Computed values

formula	space group	case	method	result
cubic NiP2	Pa-3	(001) face, 5.4 Å thin film	DFT-PBEsol	surface energy per unit area 1.15 J m-2
InGaSe2	R3m	sheet, 3 layers	HSE06@PBE	theoretical bandgap energy 1.34 eV